First-principles data

Compound	System	Functional	Remark	Isotropic hyperfine coupling constant A_iso of the 89Y nucleus with the most spin density, charge state +1 [MHz]
vacant O site near the boundary between non-crystalline Y2O3 and non-crystalline SiO2	within a-Y2O3, 4.3 Å beyond interface 1, first shell of 3 Y	hybrid DFT (HSE06)	one site in one model; this method missed its lab check	-78.6